DFT results

r2SCAN predicts that MgCrPt6 (space group P4/mmm) has a shortest Cr–Pt bond length of 2.75 Å, a minimum Pt–Pt interatomic distance of 2.75 Å and a shortest Mg–Pt bond length of 2.76 Å. r2SCAN gives PdPt2Te2 (space group P-1) a shortest Pt–Te bond length of 2.58 Å and a shortest Pd–Te bond length of 2.59 Å.